Compound, Symmetry, System, Theory, Remark, Result
orthorhombic titanium disilicide, Cmcm, "C49 structure, axes a < c < b, in shear on (010) along [100], other stresses relaxed", RPBE, not checked against measurements; in r2SCAN an instability sets in before the peak, engineering shear strain γm corresponding to the stress maximum 21 %
amorphous In-Ga-Zn oxide (In:Ga:Zn = 2:3:1), -, "O atom (bonded to 2 Ga and 1 Zn; 3.62 Å from the defect) at an O vacancy (charge 0; the missing O was bonded to 3 In; nearest metals In at 1.8 Å, In at 2.0 Å, In at 2.5 Å, Zn at 3.4 Å and Ga at 3.5 Å)", LAK on r2SCAN geometries, such values missed their lab check; a learned potential made the glass, ¹⁷O quadrupolar coupling constant C_Q 4.79 MHz
MoO2I2* → MoOI2* + O* on Mo(110) already carrying 10.7 × 10¹⁴ H adatoms/cm², -, 1.12 nm² cell, harmonic transition-state theory on rev-vdW-DF2, "this method missed its lab check on clean surfaces' barriers; it may split as it lands; may be too fast, as any rise to the separated fragments isn't counted", "200 °C forward rate constant, log10(k/s⁻¹) 10.2; 300 °C forward rate constant, log10(k/s⁻¹) 10.7; 400 °C forward rate constant, log10(k/s⁻¹) 11.0"
zinc-blende aluminum arsenide, -, "Ni_Al center, in its lowest form at each charge", DD-r2SCAN, not checked against measurements, "P_min (q = -1, EF at VBM), lowest principal value of the elastic dipole tensor Pij (P > 0 for expansion) -2.2 eV; second-largest principal value of the elastic dipole tensor Pij at q = -1 with the Fermi level at the valence band edge (positive sign for expansion) -2.2 eV; P1 in the -1 charge state for EF = Ev (elastic dipole principal values ordered P1 ≥ P2 ≥ P3, positive for dilatation of the crystal) 1.4 eV"
cubic tungsten, Im-3m, "random substitution of tungsten by zinc, 12.0 per 100 lattice sites", LDA on PBEsol geometries, -, density of states at the Fermi level 0.51 states/(eV atom)
gaseous TiCl3(hmds), -, name: (bis(trimethylsilyl)amido)trichlorotitanium, B2GP-PLYP-D3(BJ)//ωB97X-D3(BJ), not checked against measurements, vertical IP 9.55 eV; adiabatic ionization potential 8.95 eV; VEA 1.41 eV; adiabatic electron affinity (AEA) 2.15 eV; anion vertical electron detachment energy (VEDE) 2.65 eV
the reaction Ru(cymene)(tmm)* → Ru(cyclo[C(CH(CH3)2)CHCHC(CH2)CHCH])(tmm)* + H* on Ru(0001) precovered with 1.9 tmm per nm², -, "1.59 nm² cell, cymene: p-cymene, tmm: trimethylenemethane", RPBE//rev-vdW-DF2, "the barrier may be too high, as the path starts above the reactants' lowest state; it binds differently on the clean surface", "TS energy shift, covered minus clean surface, gas-referenced 2.03 eV"
InP, F-43m, "In vacancy at the P core of the 30° Shockley partial, Burgers vector 1/6⟨112⟩, line along ⟨110⟩, glide plane (111), core structure: glide set, with its core atoms paired along the line, one defect per 16.7 Å of line", HSE06 on r2SCAN geometries, not checked against measurements; a neighbour fills the vacancy at the core or in the bulk, "most stable charge state at the dislocation core with the Fermi level at mid-gap 1 e; stable q (bulk site, EF − EV = Eg/2) 1 e; (+3/+1) transition level above the bulk valence band maximum for the defect in bulk material 0.39 eV; (+1/-3) transition level above the bulk valence band maximum for the defect in bulk material 1.08 eV"
clean GaN(10-10) surface after uptake of 8.1 Cl atoms/nm², -, "reaction HCl(g) → Cl(surface) + 1/2 H2(g), 0.99 nm² cell", rev-vdW-DF2//r2SCAN+rVV10, "not checked against measurements; a rebuilt layer, which a real surface needn't reach", average reaction energy from zero to this coverage -0.63 eV
one Kr atom on free-standing monolayer h-BN with a 13-atom hole (the three rings about one B) whose 9 rim atoms each carry one H, -, in its physisorption well, r2SCAN+rVV10, -, distance to the membrane center plane 1.13 angstrom; radial distance from the surface normal through the defect centre 0.14 angstrom; Bader charge q on the Kr atom 0.01 e; smallest separation between the guest krypton and any hydrogen atom of the host sheet 3.12 angstrom; largest sheet-atom displacement 0.09 angstrom; total m_spin 0.00 μ_B
amorphous In-Ga-Zn-O (In:Ga:Zn = 1:3:2), -, "defect-free, quenched sample 6", r2SCAN ΔSCF, such values missed their lab check; a learned potential made the glass, shift of the mean ΔBE (O 1s − In 3d) from its value in crystalline In2O3 0.36 eV; shift of the average ΔBE (O 1s − Ga 2p) from its value in crystalline β-Ga2O3 -0.14 eV; shift of the mean ΔBE (O 1s − Zn 2p) from its value in crystalline ZnO -0.22 eV
"thermal ALD of Mo5Si3 on Si-terminated Mo5Si3(110) from Mo(N(CH3)2)4, then SiH2I2", -, "doses: 10 Pa for 2 s then 100 Pa for 10 s, with 5 s purges", a mean-field microkinetic model on r2SCAN+rVV10//rev-vdW-DF2 (worse than guessing on published processes), "this model missed its lab check; growth from the precursor alone may be false; the model has no sink for the precursor's carbon, so any that stays limits growth; some by-products' volatility is assumed; self-limited growth, off the film's composition, with solid C favoured; the precursor alone deposits more if its residues can form a compound; growth that counts as self-limited may still rise with the dose", net Mo loading per cycle at T = 400 °C 3.4 atoms/nm²; net Si loading per cycle at T = 400 °C 6.8 atoms/nm²
Sc2O3 (amorphous), -, "one Ne atom, at one cell's bottleneck, in a ring of 3 Sc and 3 O atoms, centred 1.8 Å from the nearest atom of the undisturbed glass, closest contact Ne to O 2.15 Å, at the transition state", r2SCAN+rVV10, a learned potential made the glass, neon partial charge from Bader analysis -0.07 e; maximum host-atom displacement 0.42 angstrom; ΔE_strain of the amorphous host 1.09 eV
isolated Ir(ads) at step B (triangular microfacet) of Re(0001), -, -, transition-state theory on r2SCAN+rVV10, this method missed its lab check on barriers, "hopping rate per path along the step edge, at its foot, at 25 °C 0.041 s⁻¹; hopping rate per path along the step edge, at its foot, at 100 °C 21 s⁻¹; hopping rate per path along the step edge, at its foot, at 250 °C 26000 s⁻¹; hopping rate per path along the step edge, at its foot, at 400 °C 1.3e+06 s⁻¹"
"clean, distorted cubic TaN(100) surface", -, "surface Ta atom (bonded to H and 5 N; 0.5 Å below the adsorbate-free surface's top heavy atom) beside reacted HI (split into I (on Ta) and H (on Ta)), coverage 0.65 per nm²", r2SCAN ΔSCF on r2SCAN+rVV10 geometries, "its lab check passed, but had no case like this; the thin slab distorts; the surface is metastable, as it has a lower form; the slab is probably too thin, so it may be 0.4 eV off; its calibration, in a metal, may not carry over; other products may be lower", "Ta 4f7/2 BE (vs. EF, one-point calibration to experiment) 23.85 eV"
CC(O)CCO adsorbed on Ir(100), -, -, r2SCAN+rVV10//rev-vdW-DF2, the same calculation in rev-vdW-DF2 missed its lab check, "reaction energy to form it from the gases CH4, H2O and H2 6.36 eV"
clean InAs(110) surface, -, "reaction Bi (adatom) + As (top layer) → Bi (top layer) + As (adatom) (incorporation of an adatom), 1.57 nm² cell", r2SCAN+rVV10, -, average Bi adatom–substrate bond length 3.04 angstrom; d_avg(Bi–host) for the bonds of top-layer Bi 2.91 angstrom
first intermediate in the aqueous oxidation of the Ge-Si bond of GeH(OH)2-SiH3 (a cluster model of SiGe) by H2O2 with HF, -, "3 further explicit waters, etchant at 1 mol/L, its parts already together, multistep oxidation; at this point: with the bond broken and nothing in its place", B3LYP-D4/C-PCM, -, Ge(central)–Si(leaving) bond length 5.322 angstrom
"bare NiSi(010), in the setting Pnma, whose b is the shortest axis", -, "C atom (bonded to H and 2 C; one of 2 alike) of intact adsorbed RuCp2, coverage 0.89 per nm²", r2SCAN+rVV10, "the thin slab distorts; the surface is metastable, as it has a lower form; partly dissociated, with a bond stretched by over 18%", interatomic distance between bonded C and H atoms 1.08 angstrom; shortest C–C bond 1.37 angstrom; largest bonded C–C distance 1.44 angstrom; height relative to the topmost heavy atom of the surface before adsorption 3.1 angstrom
amorphous InGaZnO4 with a surface OH density of 6.9 nm⁻², -, "band of the torsion of OH bonded to Mo (mixed with the bend of OH bonded to Mo; one mode per cell) at the reacting site after the step O-MoO2Cl* + H2O → O-MoO2(OH)* + HCl (earlier: MoO2Cl2 binds at O-H and loses Cl as HCl), 1.2 nm² cell", rev-vdW-DF2, "such values missed their lab check in r2SCAN+rVV10; one small patch, and a learned potential made the glass; the product may have lower forms", ν̃_harm 1225 cm⁻¹
amorphous In-Ga-Zn-O (In:Ga:Zn = 2:1:1), -, "Zn atom (bonded to 5 O; to 4 O without the defect; 3.54 Å from the defect) at an O vacancy with one H 2.6 Å away (charge -1; as H on metal; the missing O was bonded to 2 In and 2 Zn; the metals nearest to the vacant site are Zn at 1.6 Å, In at 1.9 Å, In at 2.1 Å, Zn at 2.5 Å and Zn at 3.5 Å)", LAK on r2SCAN geometries, "such values missed their lab check; a learned potential made the glass; metals trap two of the electrons, and in HSE06 such forms are almost never as stable as charge +1", zinc-67 quadrupolar coupling C_Q 13.3 MHz
gaseous Ga(MeCp), -, name: (methylcyclopentadienyl)gallium, binary-encounter-Bethe (BEB) theory on Hartree-Fock orbitals with an ωB97M-V threshold, this method missed its lab check, peak value of the total electron ionisation cross-section Q_ion 16.8 Å²
orthorhombic silicon carbodiimide nitride, Aea2, Pt_i center, r2SCAN with HSE06 band edges, a lower state may be missing; such peaks were too low in GaN, PL band maximum ħω_max for radiative capture of a VBM hole in charge state -2 2.77 eV
bare Ag(111), -, "ordered monolayer of the phosphonic acid C18H39O3P (R-PO(OH)2 → RPO3* + H2, R = octadecyl), 4.63 molecules per nm², 1 per cell", rev-vdW-DF2, -, "N_gauche in the tails 0 per cell; average number of bonds between adsorbate and surface, Nb 7 per molecule; average O(molecule)–Ag(surface) bond distance 2.40 angstrom"
silicon-doped 2H-MoTe2 (P63/mmc) at a doping level of 5.4×10²⁰ atoms/cm³ (2.08% Te-site substitution), -, "bulk layered crystal, periodic array of neutral dopants, at the undoped r2SCAN+rVV10 lattice, no spin-orbit coupling", r2SCAN on r2SCAN+rVV10 geometries, not checked against measurements, dopant-induced shift of the lowest CBM sublevel -0.009 eV; unfolding weight of the lowest-energy CBM sublevel 80 %; energy shift on doping of the second-lowest component of the split conduction band minimum 0.055 eV; unfolding weight of the second CBM sublevel in order of increasing energy 10 %
3C-SiC, F-43m, "Mo on Si's site, 3C polytype, charge +1, spin 1/2, about D2d symmetry, nucleus: Si with 4 C at 1.88 to 1.89 Å, 4.36 Å from the atom with the most spin, mean of 4 alike", DD-PBE0 on HSE06 geometries, -, N↑ − N↓ in the atom's Voronoi cell 0.000 electrons
"hydroxylated hexagonal La2O3(0001), with 10.0 OH per nm²", -, "O atom (bonded to C, and to La of the surface; accepting an H bond from O) of intact adsorbed HCOOH, coverage 0.83 per nm²", r2SCAN on r2SCAN+rVV10 geometries, "one of several forms of this termination; the surface is metastable, as it has a lower form; at best metastable, as a reacted form is lower; a bond of the surface opens", ground-state Bader charge of O -1.33 e
interstitial O at the metastable form of the coincidence interface of tetragonal MoSi2(110) with O-terminated α-quartz SiO2(0001), -, "one solute atom per 1.59 nm², matched at 9:7 surface cells, rotated by 19°, SiO2 strained by 4.4% and 4%", DFT (r2SCAN), "this method missed its lab check; an idealized interface, with no sites tried inside the SiO2; the partner has distorted; the clean interface may be only metastable; the host has moments that may be an artifact; on the faces it's nearly two separate defects; the conductor would break within itself first; the fracture surfaces are metastable; the bare oxygen-rich face may have a lower form", "Rice-Wang change in work of separation per solute atom, solute on the MoSi2 fracture surface (negative if embrittling) 0.43 eV; areal change in work of separation caused by the solute (negative if embrittling), solute on the MoSi2 fracture surface 0.04 J m⁻²"
normal Ge–Ge bond carrying 2 additional H atoms close to the interface of GeO2 on Ge(001), -, 1.1 Å into the Ge from interface 1, hybrid DFT (HSE06), one site in one model; not checked against measurements, binding energy (positive if bound) relative to 2 separate atoms of interstitial H 6.3 Å into the Ge (Fermi level at mid-gap of Ge) 2.70 eV; binding energy (positive if bound) relative to 2 separate atoms of interstitial H 6.3 Å into the Ge (Fermi level at the CBM of Ge) 2.03 eV
Ge_i in a-C:H with 36 at.% H, -, mean over cells' lowest sites, r2SCAN+rVV10 on r2SCAN geometries, not checked against measurements; the glass is a bond-switching model; charge or spin leaves the guest in some cells; inside a band, (0/+) charge transition level above the VBM -0.33 eV
monoclinic zirconia, -, "Ag_Zr center, net spin 0 μB at charge -1 and 1 μB at charge -2", DD-r2SCAN, such values missed their lab check, "vertical PL energy, conduction band electron captured by the defect at q = -1 2.44 eV; vertical defect-to-conduction-band transition energy, initial charge -2 4.87 eV"
"Si0.5Ge0.5(100)-(2×1), with one H on each dimer atom", -, "etch step (*Ge)2(*SiH)Ge• + SF4(g) → (*Ge)2(*SiH)GeF + SF3(g) (the dangling bond taking F from SF4), 1.22 nm² cell", transition-state theory on rev-vdW-DF2//r2SCAN+rVV10, r2SCAN+rVV10 missed its lab check on barriers; one random arrangement of the alloy; semilocal DFT tends to lower or remove radicals' barriers, log10 of the reaction rate per free site in s⁻¹ from the gas phase at 1 Torr and 25 °C 3.3; log10 of the reaction rate per free site in s⁻¹ from the gas phase at 1 Torr and 250 °C 2.7; log10 of the reaction rate per free site in s⁻¹ from the gas phase at 1 Torr and 600 °C 2.6; log10(k/s⁻¹) for barrier crossing from the adsorbed state at 25 °C 7.2; log10(k/s⁻¹) for barrier crossing from the adsorbed state at 250 °C 9.7; log10(k/s⁻¹) for barrier crossing from the adsorbed state at 600 °C 11.0